Simulation summary

r2SCAN+rVV10 gives Cs₄GaBr₇ [#5] an electron band mass of 1.70 m0.
r2SCAN+U+rVV10 predicts that K₂Cu₂MnBr₆ [#12] has an electron band mass of 0.42 m0.
r2SCAN meta-GGA predicts that Y₄Ga₂O₉ [#60] has an electron band mass of 0.41 m0.
r2SCAN+U+rVV10 predicts that Na2TlMnCl6 [R3] has an electron band mass of 2.30 m0.